Calculated properties

At the HSE06 hybrid DFT level, ZrTeSe in P3m1 shows a ΔHf of -1.31 eV/atom. At the r2SCAN meta-GGA level, Tb(CN2)F in Cmcm shows a ΔHf of -1.88 eV/atom. According to r2SCAN meta-GGA, olivine-type beryllium aluminate has a ΔHf of -3.24 eV/atom. When it is measured, the formation enthalpy is -2291.2 kJ/mol (298 K). At the r2SCAN meta-GGA level, Zn3Te2Se in Cc shows a ΔHf of -0.65 eV/atom. According to DFT (PBEsol), BaPtBi in P-6m2 has a ΔHf of -0.74 eV/atom. At the r2SCAN meta-GGA level, PbDy2Te4 in P2/m shows a ΔHf of -1.32 eV/atom. According to r2SCAN+D4, ordered As2Te1.5Se1.5 in R3m has a ΔHf of -0.05 eV/atom. According to r2SCAN meta-GGA, FePd2Pt5 in I4/mmm has a ΔHf of -0.19 eV/atom. At the r2SCAN meta-GGA level, LaScCd in P4/nmm shows a ΔHf of -0.20 eV/atom. At the r2SCAN meta-GGA level, Ca2VO3 in P-3m1 shows a ΔHf of -2.87 eV/atom. At the r2SCAN meta-GGA level, TiCuGeAs in P4/nmm shows a ΔHf of -0.46 eV/atom. At the r2SCAN meta-GGA level, double perovskite Ba2LuOsO6 shows a ΔHf of -2.78 eV/atom. According to r2SCAN+D4, As2SO6 in P2_12_12 has a ΔHf of -1.32 eV/atom. As measured, As2SO6 (phase not stated) has a formation enthalpy of -1194.3 kJ/mol (298.15 K). According to r2SCAN meta-GGA, Sr2FeN2 in P-1 has a ΔHf of -0.74 eV/atom. At the r2SCAN meta-GGA level, scandium pyrogermanate (Sc2Ge2O7) in Fd-3m shows a ΔHf of -2.77 eV/atom. At the r2SCAN+rVV10 level, CeBi2O4Se in P4/mmm shows a ΔHf of -2.09 eV/atom.